DFT results

Crystal	Space group	System	Functional	ΔE vs. the undeformed cell [meV atom⁻¹]	Average in-plane stress (σ_xx + σ_yy)/2 (tensile > 0) [GPa]
ordered Mg₀.₅Cd₀.₅S₀.₂₅Se₀.₇₅	P3m1	+2% (11-20) biaxial strain	r²SCAN	5.073	1.546